Compound	Symmetry	System	Theory	Remark	E_f [eV per atom]	lab value
Janus PtSSe	P3m1	-	SevenNet-0 (machine-learned potential)	doubtful: it includes the strain energy of another functional's geometry	-0.3	-
ordered PbTe0.25Se0.75	-	atomically thin sheet	r2SCAN meta-GGA	doubtful: it includes the strain energy of another functional's geometry	-0.5	-
CoCuSi2	Pmn21	-	PET-OMat-S (machine-learned potential)	doubtful: it relaxed to a cell whose proportions differ from the given one's by over 8%	-0.2	-
LaZn3PbSi	P63/mmc	-	GGA-PBEsol	-	0.0	-
Au3Cd2	C2/m	-	PBEsol+D3(BJ)	doubtful: it includes the strain energy of another functional's geometry	-0.2	-
CdZnSnO4	Imma	-	DFT-LDA	-	-1.6	-
Ti2N2O	Cmc21	-	AM05	doubtful: it includes the strain energy of another functional's geometry	-2.0	-
CsCl-type LiHg	-	-	r2SCAN+SOC	doubtful: it includes the strain energy of another functional's geometry	-0.4	formation enthalpy -88 kJ/mol